[hybrid DFT (HSE06)] InAuTe2 (P-4m2, no. 115): theoretical Eg (with SOC) = 0.00 eV
[r2SCAN+rVV10] Pb2RaS3 (Immm, no. 71): average Bader volume of Ra = 30.0 Å^3, average Bader volume of Pb = 26.0 Å^3, average Bader volume of S = 31.3 Å^3